At the DFT (LDA) level, the (010) facet of CdNiPt2 (C2/m, #12) (5.5 Å film) shows a γ_surf of 2.12 J/m^2.

According to PET-OMAD-S (machine-learned potential), the (001) facet of hafnium oxide (Pbca, #61) (5.1 Å film) has a γ_surf of 1.63 J/m^2.

According to DFT-PBEsol, the (001) facet of Co3Fe2 (C2/m, #12) (7.9 Å film) has a γ_surf of 2.99 J/m^2.

According to PET-OMat-S (machine-learned potential), the (11-20) facet of PbSiGe2 (P3m1, #156) (10.6 Å film) has a γ_surf of 0.55 J/m^2.

At the DFT-PBE level, the (110) facet of c-boron phosphide (9.6 Å film) shows a γ_surf of 1.94 J/m^2.

At the DFT-PBEsol level, the (11-20) facet of CrNaSe2 (R-3m, #166) (7.4 Å film) shows a γ_surf of 0.73 J/m^2.

At the r²SCAN+SOC level, the (010) facet of PtTiSi (Pnma, #62) (5.7 Å film) (remark: doubtful: it includes the strain energy of another functional's geometry) shows a γ_surf of 2.40 J/m^2.

At the r²SCAN+rVV10 level, the (001) facet of Mo4Nb3 (C2/m, #12) (21.3 Å film) (remark: doubtful: it includes the strain energy of another functional's geometry) shows a γ_surf of 3.39 J/m^2.

At the DFT-r2SCAN level, the (11-20) facet of GaInP2 (R-3m, #166) (3.7 Å film) shows a γ_surf of 0.44 J/m^2.

At the DFT (LDA) level, the (11-20) facet of zinc tin antimonide (R3m, #160) (6.7 Å film) shows a γ_surf of 0.62 J/m^2.

At the DFT-PBE level, the (0001) surface of layered hexagonal AlN (P63/mmc) (14.6 Å film) shows a γ_surf of 0.76 J/m^2.

According to PET-OMat-S (machine-learned potential), the (110) facet of L10 PdNi (11.5 Å film) has a γ_surf of 1.77 J/m^2.